Simulation summary

formula	symmetry	functional	remark	ΔE_mix vs. Fm-3m KF and Fm-3m RbF [meV/atom]
KRb5F6	C2/m	PBE	doubtful: it includes the strain energy of another functional's geometry	4.077